First-principles data

At the r²SCAN level, Cr3AlC2 (P6_3/mmc, No. 194) shows a F_vib including zero-point energy at 50 K of 67 meV atom⁻¹, a F_vib including zero-point energy at 100 K of 66 meV atom⁻¹, a F_vib including zero-point energy at 200 K of 59 meV atom⁻¹, a F_vib including zero-point energy at 298 K of 44 meV atom⁻¹, a F_vib including zero-point energy at 600 K of -37 meV atom⁻¹ and a F_vib including zero-point energy at 1000 K of -201 meV atom⁻¹. At the r²SCAN level, TmVO4 (thulium vanadate) (I4_1/amd, No. 141) shows a F_vib including zero-point energy at 50 K of 72 meV atom⁻¹, a F_vib including zero-point energy at 100 K of 70 meV atom⁻¹, a F_vib including zero-point energy at 200 K of 61 meV atom⁻¹, a F_vib including zero-point energy at 298 K of 44 meV atom⁻¹, a F_vib including zero-point energy at 600 K of -44 meV atom⁻¹ and a F_vib including zero-point energy at 1000 K of -213 meV atom⁻¹. According to r²SCAN, cubic sodium chlorate has a F_vib including zero-point energy at 50 K of 71 meV atom⁻¹, a F_vib including zero-point energy at 100 K of 68 meV atom⁻¹, a F_vib including zero-point energy at 200 K of 55 meV atom⁻¹, a F_vib including zero-point energy at 298 K of 34 meV atom⁻¹, a F_vib including zero-point energy at 600 K of -65 meV atom⁻¹ and a F_vib including zero-point energy at 1000 K of -250 meV atom⁻¹. According to r2SCAN+U, wolframite nickel tungstate has a F_vib including zero-point energy at 50 K of 73 meV atom⁻¹, a F_vib including zero-point energy at 100 K of 72 meV atom⁻¹, a F_vib including zero-point energy at 200 K of 64 meV atom⁻¹, a F_vib including zero-point energy at 298 K of 49 meV atom⁻¹, a F_vib including zero-point energy at 600 K of -31 meV atom⁻¹ and a F_vib including zero-point energy at 1000 K of -191 meV atom⁻¹. At the r2SCAN+U level, FeH2P2O7 (iron(II) dihydrogen diphosphate) (C2/c, No. 15) shows a F_vib including zero-point energy at 50 K of 128 meV atom⁻¹, a F_vib including zero-point energy at 100 K of 127 meV atom⁻¹, a F_vib including zero-point energy at 200 K of 120 meV atom⁻¹, a F_vib including zero-point energy at 298 K of 108 meV atom⁻¹, a F_vib including zero-point energy at 600 K of 44 meV atom⁻¹ and a F_vib including zero-point energy at 1000 K of -87 meV atom⁻¹. According to r²SCAN, LaFe2P2 (I4/mmm, No. 139) has a F_vib including zero-point energy at 50 K of 40 meV atom⁻¹, a F_vib including zero-point energy at 100 K of 37 meV atom⁻¹, a F_vib including zero-point energy at 200 K of 22 meV atom⁻¹, a F_vib including zero-point energy at 298 K of -3 meV atom⁻¹, a F_vib including zero-point energy at 600 K of -121 meV atom⁻¹ and a F_vib including zero-point energy at 1000 K of -336 meV atom⁻¹. At the r2SCAN+rVV10 level, Ca2MgSb2 (Cmc2_1, No. 36) shows a F_vib including zero-point energy at 50 K of 26 meV atom⁻¹, a F_vib including zero-point energy at 100 K of 21 meV atom⁻¹, a F_vib including zero-point energy at 200 K of -1 meV atom⁻¹, a F_vib including zero-point energy at 298 K of -35 meV atom⁻¹, a F_vib including zero-point energy at 600 K of -181 meV atom⁻¹ and a F_vib including zero-point energy at 1000 K of -436 meV atom⁻¹. At the r2SCAN+U level, Ca2MnO4 (dicalcium manganate) (I4_1/acd, No. 142) shows a F_vib including zero-point energy at 50 K of 65 meV atom⁻¹, a F_vib including zero-point energy at 100 K of 63 meV atom⁻¹, a F_vib including zero-point energy at 200 K of 55 meV atom⁻¹, a F_vib including zero-point energy at 298 K of 39 meV atom⁻¹, a F_vib including zero-point energy at 600 K of -45 meV atom⁻¹ and a F_vib including zero-point energy at 1000 K of -214 meV atom⁻¹. At the r²SCAN level, monoclinic hafnium oxide (P2_1/c, No. 14) shows a F_vib including zero-point energy at 50 K of 68 meV atom⁻¹, a F_vib including zero-point energy at 100 K of 67 meV atom⁻¹, a F_vib including zero-point energy at 200 K of 59 meV atom⁻¹, a F_vib including zero-point energy at 298 K of 43 meV atom⁻¹, a F_vib including zero-point energy at 600 K of -41 meV atom⁻¹ and a F_vib including zero-point energy at 1000 K of -207 meV atom⁻¹. At the r2SCAN+U level, Ba3Zr2MoO9 (C2/m, No. 12) shows a F_vib including zero-point energy at 50 K of 54 meV atom⁻¹, a F_vib including zero-point energy at 100 K of 52 meV atom⁻¹, a F_vib including zero-point energy at 200 K of 39 meV atom⁻¹, a F_vib including zero-point energy at 298 K of 18 meV atom⁻¹, a F_vib including zero-point energy at 600 K of -84 meV atom⁻¹ and a F_vib including zero-point energy at 1000 K of -277 meV atom⁻¹. According to r2SCAN+rVV10, AgCdGaTe3 (Cm) has a F_vib including zero-point energy at 50 K of 18 meV atom⁻¹, a F_vib including zero-point energy at 100 K of 10 meV atom⁻¹, a F_vib including zero-point energy at 200 K of -20 meV atom⁻¹, a F_vib including zero-point energy at 298 K of -62 meV atom⁻¹, a F_vib including zero-point energy at 600 K of -236 meV atom⁻¹ and a F_vib including zero-point energy at 1000 K of -526 meV atom⁻¹. At the r2SCAN+rVV10 level, RbGaSbH (P3m1, No. 156) shows a F_vib including zero-point energy at 50 K of 63 meV atom⁻¹, a F_vib including zero-point energy at 100 K of 57 meV atom⁻¹, a F_vib including zero-point energy at 200 K of 35 meV atom⁻¹, a F_vib including zero-point energy at 298 K of 4 meV atom⁻¹, a F_vib including zero-point energy at 600 K of -128 meV atom⁻¹ and a F_vib including zero-point energy at 1000 K of -357 meV atom⁻¹. According to r²SCAN, AlB12C2 (Cm) has a F_vib including zero-point energy at 50 K of 129 meV atom⁻¹, a F_vib including zero-point energy at 100 K of 129 meV atom⁻¹, a F_vib including zero-point energy at 200 K of 127 meV atom⁻¹, a F_vib including zero-point energy at 298 K of 123 meV atom⁻¹, a F_vib including zero-point energy at 600 K of 86 meV atom⁻¹ and a F_vib including zero-point energy at 1000 K of -9 meV atom⁻¹. According to r²SCAN, MoN (molybdenum mononitride) (P6_3/mmc, No. 194) has a F_vib including zero-point energy at 50 K of 68 meV atom⁻¹, a F_vib including zero-point energy at 100 K of 67 meV atom⁻¹, a F_vib including zero-point energy at 200 K of 60 meV atom⁻¹, a F_vib including zero-point energy at 298 K of 46 meV atom⁻¹, a F_vib including zero-point energy at 600 K of -34 meV atom⁻¹ and a F_vib including zero-point energy at 1000 K of -194 meV atom⁻¹. At the r²SCAN level, RbZnBP2O8 (P-1, No. 2) shows a F_vib including zero-point energy at 50 K of 96 meV atom⁻¹, a F_vib including zero-point energy at 100 K of 94 meV atom⁻¹, a F_vib including zero-point energy at 200 K of 85 meV atom⁻¹, a F_vib including zero-point energy at 298 K of 69 meV atom⁻¹, a F_vib including zero-point energy at 600 K of -8 meV atom⁻¹ and a F_vib including zero-point energy at 1000 K of -160 meV atom⁻¹. At the r2SCAN+rVV10 level, PbSbF7 (P-1, No. 2) shows a F_vib including zero-point energy at 50 K of 51 meV atom⁻¹, a F_vib including zero-point energy at 100 K of 48 meV atom⁻¹, a F_vib including zero-point energy at 200 K of 32 meV atom⁻¹, a F_vib including zero-point energy at 298 K of 8 meV atom⁻¹, a F_vib including zero-point energy at 600 K of -104 meV atom⁻¹ and a F_vib including zero-point energy at 1000 K of -311 meV atom⁻¹.